Compound & Space group & System & Theory & Remark & Result \\
\hline
gas-phase oxidative-addition pathway from Co(CO)2(NO) + HCl to CoHCl(CO)2(NO) & - & - & transition-state theory with Eckart tunneling on ωB97M-V//ωB97X-D3(BJ) & this method missed its lab check on rates; spin-contaminated; may be far slower at low pressure & high-pressure-limit log₁₀(reaction efficiency per collision) at 100 °C -7.1; high-pressure-limit log₁₀(reaction efficiency per collision) at 200 °C -6.5; high-pressure-limit log₁₀(reaction efficiency per collision) at 300 °C -6.0; high-pressure-limit log₁₀(reaction efficiency per collision) at 400 °C -5.7 \\
gas-phase reaction Ga(vinyl)Cl2 → GaHCl2 + C2H2 & - & - & r2SCAN-D4//PBE0-D3(BJ) & not checked against measurements & enthalpy of activation at 298 K (one step) 242.8 kJ mol⁻¹ \\
amorphous SiO2 with 4.1 OH per nm² & - & reaction O-H* + HfCl4 → O-HfCl3* + HCl at a full inhibitor layer of (3-aminopropyl)triethoxysilane (bound by APTES + H* → SiC7H18NO2* + C2H6O; 1.4 per nm²), 1.45 nm² cell & r2SCAN+rVV10 & not checked against measurements; one patch of a glass that a learned potential made; the slab has a lower form & reaction energy between isolated reactants and isolated products -0.54 eV \\
removal of one chlorine atom from an isolated Ga(GeH3)Cl2 molecule to leave Ga(GeH3)Cl & - & - & CCSD(T)//ωB97X-D3(BJ) & not checked against measurements & bond dissociation energy at 0 K 4.27 eV \\
(2×1) Ge(100) with one hydrogen atom chemisorbed on each atom of the surface dimers & - & etch step (*Ge)2(*GeH)GeH + H2O(g) + NH3(g) → (*Ge)2(*GeH)Ge(OH) + H2(g) + NH3(g) (H2O replacing H, with NH3 as the proton's relay), 1.28 nm² slab model & HSE06-D3(BJ)//r2SCAN+rVV10 with a ωB97M-V cluster correction & not checked against measurements & pre-reaction coadsorption energy of the two molecules (negative values indicate binding) -0.67 eV; ΔE_rxn with reactants and products at infinite separation 0.08 eV; reaction energy from separated reactants to adsorbed products -0.39 eV; total desorption energy of the two gaseous products 0.47 eV \\
normal Hf-O bond near the interface of a-HfO2 on a-In2O3 & - & 1.5 Å into the amorphous HfO2 from interface 2, total charge 0, reaction: Hf-O + H2O → Hf-OH + H-O & r2SCAN+rVV10 & one path at one site in one model; the bonds that change differ from those named; not checked against measurements & forward reaction barrier 0.74 eV; barrier height for the reverse reaction 0.35 eV; reaction energy, ΔE 0.39 eV \\
low-density non-crystalline InGaZnO4 (mass density 5.24 g/cm³) & - & Zn atom (bonded to 4 O at 1.95 to 1.98 Å), melt-quench model no. 8, without defects & HSE06 on r2SCAN geometries & such values missed their lab check; a learned potential made the glass & C_Q (e²qQ/h) of ⁶⁷Zn 16.9 MHz \\
the gas-phase dissociative ionization e⁻ + BHI2 → BHI⁺ + I + 2 e⁻ & - & - & PBE0-D3(BJ)//ωB97X-D3(BJ) & not checked against measurements & thermochemical threshold at 0 K 10.97 eV \\
aqueous complexation reaction [Cr(H2O)6]³⁺ + C5H7O2⁻ = [Cr(C5H7O2)(H2O)4]²⁺ + 2 H2O & - & ligand, in any protonation state: acetylacetonate & PBE0-D3(BJ)/SMD//B3LYP-D4 with no outer waters & the same calculation in ωB97M-V/SMD missed its lab check; the method's mean absolute error on like measurements is 8.8 log units & binding constant expressed as log10 K at 25 °C 27.9 \\
gas-phase dissociation InMe2(OH) → InMe2 + OH & - & - & ωB97M-V//ωB97X-D3(BJ) & not checked against measurements & bond dissociation energy at 0 K 3.99 eV \\
C-for-Si substitution at the β-Si3N4(0001)/Si-terminated CoSi2(111) CSL interface & - & most open Si site, solute density 1/0.49 nm⁻², coincidence cell 4:1, twist 0°, ε(Si3N4) = -1.2%, -1.2% & DFT-r2SCAN & not checked against measurements; an idealized interface, with no sites tried inside the Si3N4 & segregation energy relative to a substitutional site in bulk CoSi2 (negative = favorable segregation) 0.28 eV \\
organosilicate glass (SiCOH) in porous form (methyl:Si = 2:3, cell formula Si27C18O45H54) & - & reaction Si-O + H2 → Si-H + H-O of one molecule with one Si-O bond, one bond selected for low E_TS, r = 1.62 Å, θ(Si–O–Si) = 136°, nearest neighbors of attacked Si: 3 O and 1 C, of leaving O: 2 Si & r2SCAN+rVV10 & the glass is a bond-switching model & zero-point contribution to the precursor-state energy (referenced to the gas-phase molecule and pristine glass) 0.04 eV; ZPE correction to the TS energy (relative to the gas-phase molecule and the empty glass) 0.12 eV; ΔZPE of reaction (vs. free molecule + bare glass) 0.24 eV \\
conversion of the ring substituent C(C)(CH2) to C(C)(CH) in adsorbed cyclo[C(C(C)(CH2))CHCHC(CH2)CHCH] by O*, with formation of OH*, on Ru(0001) & - & - & rev-vdW-DF2 & this method missed its lab check & E_a relative to separately adsorbed reactants 1.72 eV \\
H⁺-consuming complexation of aqueous [Sn(OH)4(H2O)2] by NO3⁻ yielding [Sn(NO3)(OH)3(H2O)2] and H2O & - & ligand, in any protonation state: nitrate & r2SCAN-D4/SMD//B3LYP-D4 with 12 explicit outer waters & not checked against measurements, and ωB97M-V/SMD's mean absolute error on binding constants is 1.8 log units & log10(K_eq) at T = 25 °C 1.2 \\
ZrSi & Cmcm & randomly placed Zr vacancies, 6.2 per 100 lattice sites, or 12% of the Zr sites & DFT-PBEsol & - & r.m.s. atomic displacement √⟨u²⟩ relative to the lattice sites 0.06 angstrom; largest principal strain against the perfect crystal at equal volume (in any cell, uncertain by up to 2 points) 1.2 % \\
m-ZrO2(-111) hydroxylated with 4.5 bridging OH nm⁻² & - & reaction C5H7O2* + H* → Hacac at a full inhibitor layer of acetylacetone (enol) (bound by Hacac + OH* → C5H7O2* + H2O; 3.0 per nm²), slab cell with a surface area of 1.33 nm² & transition-state theory on ωB97M-V//r2SCAN+rVV10 & r2SCAN+rVV10 missed its lab check on layers' densities and losses; a higher saddle may lie on the way; from a constrained structure, not a true saddle; the loss may only thin the layer; with estimated vibrations & log10 of the net turnover frequency in s⁻¹ at 150 °C, neglecting competing reactions -23.3; log10 of the net turnover frequency in s⁻¹ at 250 °C, neglecting competing reactions -16.3; log10 of the net turnover frequency in s⁻¹ at 350 °C, neglecting competing reactions -11.5; log10 of the net turnover frequency in s⁻¹ at 450 °C, neglecting competing reactions -8.0 \\
gas-phase oxidative-addition pathway from W(CO)5 + SiH2Cl2 to W(SiH2Cl)Cl(CO)5 & - & - & ωB97X-D3(BJ) (ωB97X-V for some structures) & - & singlet TS entropy relative to isolated reactants (T = 298 K, p = 1 bar) -174.6 J/(mol K); zero-point vibrational energy contribution to the enthalpy of activation from separated reactants along the singlet path 2.6 kJ mol⁻¹ \\
wz-AlN:Ca,Zr with 16.7% Ca and 16.7% Zr as percentages of all cation sites & - & no applied stress, one quasirandom Al32Ca8Zr8N48 supercell, single-domain homogeneous reversal by way of the h-BN-type structure & DFT (LDA) & not checked against measurements & ferroelectric switching barrier 118.3 meV per formula unit; energy of the polarization-reversed state with respect to the starting state, for a fixed dopant arrangement -17.6 meV per formula unit; P_sp (half the switching charge along c) 110.6 μC/cm² \\
Al & Fm-3m & fully relaxed (111)[11-2] shear deformation & RPBE & past the first instability in r2SCAN & shear force per unit deformed area at 17.5% shear strain 3.00 GPa; shear force per unit deformed area at 19.6% shear strain 3.06 GPa; shear force per unit deformed area at 21% shear strain 3.03 GPa; shear force per unit deformed area at 22.8% shear strain 2.93 GPa; shear force per unit deformed area at 24.5% shear strain 2.76 GPa \\
the reaction SiHCH3* → SiCH3* + H* on Ni(111) & - & - & harmonic transition-state theory on optB88-vdW//rev-vdW-DF2 & the same calculation in rev-vdW-DF2 missed its lab check on barriers; a stray imaginary mode, so a lower structure may lie near; no saddle was found on the path & log₁₀(k_−1/s⁻¹), reverse step, per site with θ = 1 for each reacting adsorbate, T = 300 °C 9.9 \\
a-Ta2O5 with an OH site density of 4.7 sites/nm² & - & acetylacetone (enol) adsorbed, slab cell with a surface area of 1.27 nm² & HSE06-D3(BJ)//r2SCAN+rVV10 & not checked against measurements; one patch of a glass that a learned potential made; the slab has a lower form & adsorption energy for molecular (undissociated) adsorption, negative if favorable -1.46 eV \\
Cu2O(100) with 5.6 bridging OH/nm² (model of native copper oxide) & - & full inhibitor layer of bis(dimethylamino)dimethylsilane (bound by SiMe2(NMe2)2 + H* → SiC4H12N* + C2H7N), 1.4 molecules per nm² in a 1.43 nm² surface cell & rev-vdW-DF2//r2SCAN+rVV10 & r2SCAN+rVV10 missed its lab check on layers' densities and losses & mean ΔE_r per molecule -1.11 eV; reaction energy for re-adsorption of the most weakly bound molecule -1.17 eV \\
Ta adatom on free-standing single-layer hexagonal BN with a four-atom vacancy (one N plus its three nearest neighbours) and 6 O-substituted rim atoms & - & - & r2SCAN+rVV10 & this method missed its lab check & binding energy at the global-minimum site with respect to the free atom, positive if bound 1.20 eV; penetration transition-state energy vs. free atom -0.48 eV; energy of the Ta atom at its global minimum site, bulk Ta as reference 7.11 eV; E_f of the penetration transition state (μ_Ta = bulk Ta) 7.83 eV; ΔE at the most stable site, relative to an adatom on the defect-free sheet -0.39 eV; saddle-point energy for permeation through the sheet, relative to an adatom on the pristine sheet 0.33 eV \\
rutile TiO2 & - & (100) film clamped to the lattice of RuO2, space group Pnn2 & r2SCAN+rVV10 & not checked against measurements & relative contribution of O orbitals to the VB edge 1; Ti-projected weight of the conduction band edge 0.95; O-projected weight of the conduction band edge 0.05 \\